Ge2SSe3, sheet; PBE+D3 (remark: doubtful); work function Φ 5.48 eV
Hf2ZrS6 (C2/m), sheet, 2 layers; PBE+D3(BJ); valence band maximum below the vacuum level 6.33 eV
Y2In2Ga3AlN8 (Pm); DFT-PBE; electron effective mass 0.15 mₑ
Hf3ZrSe4Te3S, two-dimensional crystal; DFT-PBEsol; mean nearest-neighbour distance 2.663 Å; geometric thickness (center to center of the outermost atoms) 3.421 Å; unit cell dimension a 7.509 Å; mean Hf–neighbor distance (6 nearest neighbors) 2.705 Å; mean Zr–neighbor distance (6 nearest neighbors) 2.773 Å